At the PBEsol level, a neutral O vacancy defect in Ti₈C₄NO₃ (R3̄m, no. 166) (supercell size: 32 atoms, reference: pure elements) shows a formation energy of 4.65 eV.
According to r2SCAN, a neutral Ga-on-Ti antisite in TiGa₆ (P6₃/mmc, no. 194) (28-atom supercell, Ga-rich conditions) has a formation energy of 1.58 eV.
At the r²SCAN+SOC level, a neutral Ta vacancy defect (site 3 of 4) in Ta₄NbV₃C₄ (P3m1, no. 156) (supercell size: 48 atoms, reference: pure elements) shows a formation energy of 5.17 eV.
At the r2SCAN level, a neutral Fe-on-Pt antisite in Fe₂Co₂Pt (R3m, no. 160) (supercell size: 35 atoms, reference: pure elements) shows a formation energy of -0.14 eV.
According to PBEsol, a neutral O vacancy defect in UOF₄ (R3m, no. 160) (supercell size: 36 atoms, reference: pure elements) has a formation energy of 1.38 eV.
According to mBEEF, a neutral Te interstitial in Zn₄Se₃Te (I4̄2m, no. 121) (supercell size: 32 atoms, reference: pure elements) (remark: doubtful: it includes the strain energy of another functional's geometry) has a formation energy of 3.03 eV.
At the mBEEF level, a neutral S-on-Te antisite in Sc2TeS (R3m) (28-atom cell, from the pure elements) (remark: doubtful: it includes the strain energy of another functional's geometry) shows a formation energy of -0.99 eV.
At the SCAN+rVV10 level, a neutral Sb vacancy defect (site 2 of 5) in Ga₆PSb₅ (P3m1, no. 156) (supercell size: 36 atoms, reference: pure elements) (remark: doubtful: it includes the strain energy of another functional's geometry) shows a formation energy of 2.90 eV.
According to MACE-MPA-0 (machine-learned potential), a neutral Cu vacancy defect (next to 3 Ag and 9 Cu) in Ag₃Cu₂Al₃ (P3m1, no. 156) (supercell size: 32 atoms, reference: pure elements) has a formation energy of 0.76 eV.
At the PBEsol level, a neutral Co-on-Fe antisite (14-fold site) in Fe₃Co₄Pt (I4/mmm, no. 139) (supercell size: 32 atoms, reference: pure elements) shows a formation energy of 0.31 eV.
According to HSE06, a neutral Nb-on-vanadium antisite in Ta₄Nb₃V (P4/mmm, no. 123) (supercell size: 32 atoms, reference: pure elements) (remark: doubtful: it includes the strain energy of another functional's geometry) has a formation energy of 0.00 eV.
According to r²SCAN+D3(BJ), a neutral Nb vacancy defect (13-fold site) in Nb₂Te (P4/nmm, no. 129) (24-atom supercell, Te-rich conditions) has a formation energy of 1.40 eV.
At the r²SCAN+rVV10 level, a neutral Cd vacancy defect (next to 4 Te) in Cd₃ZnS₂Te₂ (Pmm2, no. 25) (supercell size: 32 atoms, reference: pure elements) shows a formation energy of 2.34 eV.
According to HSE06, a neutral In-on-Mg antisite (site 4 of 4) in Sr₂Mg₅In₃ (P4̄m2, no. 115) (supercell size: 30 atoms, reference: pure elements) (remark: doubtful: it includes the strain energy of another functional's geometry) has a formation energy of -0.81 eV.
According to rVV10, neutral interstitial Li in Se (P2₁2₁2₁, no. 19) (supercell size: 32 atoms, reference: pure elements) has a formation energy of -1.47 eV.
At the PET-OMAD-S (machine-learned potential) level, a neutral Zn-on-Hf antisite (site 1 of 2) in Hf₄AuZnC₂ (P6̄m2, no. 187) (supercell size: 32 atoms, reference: pure elements) shows a formation energy of 2.70 eV.
At the HSE06 level, a neutral Ni-on-Al antisite (6-fold site) in Ni₆ZnAl₈ (R3̄, no. 148) (supercell size: 60 atoms, reference: pure elements) (remark: doubtful: it includes the strain energy of another functional's geometry) shows a formation energy of 2.13 eV.
At the r2SCAN level, a neutral Ru-on-W antisite in W2Ru5Ir (I4/mmm) (32-atom cell, from the pure elements) shows a formation energy of 1.12 eV.
At the LDA level, a neutral H vacancy defect (site 1 of 2) in GeSH₂ (Cm, no. 8) (supercell size: 36 atoms, reference: pure elements) (remark: doubtful: it includes the strain energy of another functional's geometry) shows a formation energy of 1.06 eV.
According to PBEsol, a neutral As-on-Al antisite (site 2 of 2) in In₃Ga₂Al₃As₈ (P222, no. 16) (supercell size: 32 atoms, reference: pure elements) has a formation energy of 2.20 eV.
According to PBEsol, a neutral Sb vacancy defect (site 2 of 4) in In₂Al₅P₃Sb₄ (Cm, no. 8) (supercell size: 42 atoms, reference: pure elements) has a formation energy of 2.90 eV.
According to r2SCAN, a neutral Ga vacancy (next to 6 Ga, 3 Hf and 3 V) in HfV3Ga2N2 (P3m1) (32-atom cell, from the pure elements) has a formation energy of 2.57 eV.
According to PBEsol, a neutral Ag interstitial in Ag11CuSn3Sb (Pmm2) (32-atom cell, from the pure elements) has a formation energy of 1.63 eV.
At the HSE06 level, a neutral Rh-on-Si antisite in ZrRh₅Si (P4/mmm, no. 123) (supercell size: 28 atoms, reference: pure elements) (remark: doubtful: it includes the strain energy of another functional's geometry) shows a formation energy of 5.15 eV.